Compound & Space group & Method & Remark & Result \\
\hline
SrYMg4Pt2 & Amm2 & HSE03 & - & theoretical band gap 0.00 eV \\
Ba2YAuO6 & Fm-3m & PET-OMAD-S (machine-learned potential) & - & volume per atom 14.5 Å³/atom \\
BiSb3P4Te4 & P1 & r²SCAN+D3(BJ) & doubtful & me* 0.44 m0 \\
MoAg & Pmma & mBEEF & - & theoretical band gap 0.00 eV \\